ωB97M-V//ωB97X-D3(BJ) predicts that gaseous WO2I (name: iododioxotungsten) has a proportion of W 5d character in the vertically ionised molecular orbital of 58 %, a proportion of W 6s character in the vertically ionised molecular orbital of 23 %, a proportion of O 2p character in the vertically ionised molecular orbital of 12 % and a r.m.s. radius of the orbital that loses an electron on vertical ionisation of 1.5 Å. ωB97M-V//ωB97X-D3(BJ) predicts that gaseous W(O)H (name: hydridooxotungsten) has a proportion of W 5d character in the vertically ionised molecular orbital of 44 %, a proportion of W 6s character in the vertically ionised molecular orbital of 24 %, a proportion of O 2p character in the vertically ionised molecular orbital of 15 %, a proportion of H 1s character in the vertically ionised molecular orbital of 8 %, a share of the vertical-ionization hole orbital not accounted for by the isolated atoms' occupied shells of 9 % and a r.m.s. radius of the orbital that loses an electron on vertical ionisation of 1.6 Å. ωB97M-V//ωB97X-D3(BJ) predicts that gaseous W(CO)5(NCMe) (name: (acetonitrile)pentacarbonyltungsten) has a proportion of W 5d character in the vertically ionised molecular orbital of 62 %, a proportion of O 2p character in the vertically ionised molecular orbital of 19 %, a proportion of C 2p character in the vertically ionised molecular orbital of 17 % and a r.m.s. radius of the orbital that loses an electron on vertical ionisation of 2.0 Å.